First-principles data

## olivine-type Mg$_2$SnSe$_4$, gap: HSE06, wavelength: 532, thickness: 500
r2SCAN with independent particles and HSE06's gap, at 532 nm results
refractive index at 532 nm (for photon energies below the direct gap): 2.84
double refraction at 532 nm (if that is longer than the direct-gap wavelength): 0.220

## Bi$_{24}$O$_{33}$(PO$_4$)$_2$ (P222, No. 16)
r²SCAN results
high-frequency dielectric constant ε$_∞$: 5.46
lowest optical phonon frequency at Γ: 19 1/cm
frequency of the highest optical mode at the Γ point (LO–TO splitting included): 981 1/cm
average frequency of the IR-active modes: 50 1/cm

## Sc$_3$HfO (P4/mmm, No. 123)
r2SCAN+rVV10 results
G: 49 GPa
Young's modulus E: 125 GPa

## ecandrewsite (zinc metatitanate)
Boltzmann equation in r2SCAN results
off-diagonal fraction κ$_{OD}$/κ$_L$ at 300 K (BTE, r2SCAN): 9.06 %
max/min LTC anisotropy at 300 K (DFT-r2SCAN + BTE): 1.22
lowest principal lattice thermal conductivity at 300 K from the phonon Boltzmann equation with r2SCAN force constants: 5.35 W/m·K
r2SCAN Boltzmann-equation mean phonon linewidth relative to frequency at 300 K: 3.19 %
Tr(κ$_L$)/3 (r2SCAN, T = 300 K): 6.1 W/m·K

## zircon-type scandium orthovanadate
r²SCAN results
high-frequency dielectric constant ε$_∞$: 4.66
lowest optical phonon frequency at Γ: 104 1/cm
frequency of the highest optical mode at the Γ point (LO–TO splitting included): 975 1/cm
average frequency of the IR-active modes: 229 1/cm

## K$_2$ZrTeO$_6$ (Fm$\bar{3}$m, No. 225)
r2SCAN+rVV10 results
formation enthalpy: -2.34 eV atom⁻¹

## Ti$_5$CuSb$_3$ (P6$_3$/mcm, No. 193)
r²SCAN results
spin polarization of the current (negative for minority spin): 0.00 %
minimum plasma frequency over all directions: 2.14 eV
highest Drude plasma frequency along any direction: 3.19 eV
resistivity–MFP product: 23.3 10⁻¹⁶ Ω m²
(ρλ)_min (best transport axis): 14.7 10⁻¹⁶ Ω m²
ρλ figure of merit along the least favorable axis: 33.0 10⁻¹⁶ Ω m²

## TbSnO$_3$Cl (C2/m, No. 12)
r2SCANh results
formation enthalpy: -2.64 eV atom⁻¹

## Mg$_2$Pd$_3$In$_3$ (R$\bar{3}$m, No. 166)
r²SCAN results
mean atomic volume: 20.0 Å^3/atom

## Sc2InSn3 (I41/amd)
the Boltzmann equation for a metal (on r2SCAN's electron-phonon coupling, with PBEsol's spin-orbit correction) results
conduction-electron mean free path at 300 K calculated with r2SCAN plus any correction for spin-orbit interaction: 8.5 nm
ρ$_{ph}$(300 K): 22.94 μΩ·cm
electrical resistivity of a square nanowire 8 nm wide at 300 K (r2SCAN, with any SOC correction): 32.0 μΩ·cm
Drude relaxation time at 300 K (r2SCAN, with any spin-orbit correction): 11.6 fs
resistivity anisotropy ρ$_{max}$/ρ$_{min}$ (r2SCAN, with any spin-orbit correction): 3.32
phonon-limited resistivity at 300 K along the most conductive direction (r2SCAN, with any spin-orbit correction): 17.60 μΩ·cm

## chalcopyrite AISe
HSE results
calculated band gap: 0.93 eV
experiment: band gap 1.18 eV

## Ba4AsSBr2 (P2/m)
r2SCAN+rVV10 results
magnetic moment: 0.00 Bohr magnetons per atom

## In$_2$F$_3$ (P2$_1$/c, No. 14)
r²SCAN results
formation enthalpy: -2.17 eV atom⁻¹

## AgHg$_2$AlTe$_4$ (I$\bar{4}$2m, No. 121)
r2SCAN+rVV10 results
bulk modulus: 46 GPa

## AgMg$_2$GaSe$_4$ (Pmn2$_1$, No. 31)
HSE results
calculated smallest valence-to-conduction band separation at the same k-point: 2.56 eV

## Pd$_5$BiSe$_2$ (I4/mmm, No. 139)
r²SCAN results
G: 15 GPa
Young's modulus E: 39 GPa

## Ti$_3$AlH$_3$ (Pm$\bar{3}$n, No. 223)
r²SCAN results
mean atomic volume: 10.6 Å^3/atom

## ScAlCO (R$\bar{3}$m, No. 166)
r²SCAN results
G: 130 GPa
Young's modulus E: 316 GPa

## Sc2Ag3 (I4/mmm)
r²SCAN results
G: 34 GPa
Young's modulus E: 92 GPa

## PdMoO$_4$ (P$\bar{1}$, No. 2)
r2SCAN+U results
relative weight of four-phonon processes in the scattering of heat-conducting phonons at 300 K (r2SCAN+U Boltzmann transport): 4.7 %

## Ta$_{11}$Al$_4$ (P2/m, No. 10)
r²SCAN results
calculated density: 13.42 g/cm3
signed distance to the hull of all other phases (positive above): 26 meV/atom
atomisation energy per atom: 7.01 eV atom⁻¹
total density of states (TDOS) at E$_F$: 0.64 per eV per atom

## Sr$_2$HfO$_4$ (P4$_2$/ncm, No. 138)
r2SCAN0 results
magnetic moment: 0.00 Bohr magnetons per atom

## LiYS$_2$ (R$\bar{3}$m, No. 166)
G0W0 from r2SCAN results
calculated smallest vertical QP gap minus fundamental QP gap (G₀W₀ without e–h interaction): 1.08 eV

## Hf$_2$AuAl$_3$(01$\bar{1}$5) surface (R$\bar{3}$m, No. 166)
r²SCAN results
surface energy per unit area: 1.91 J/m2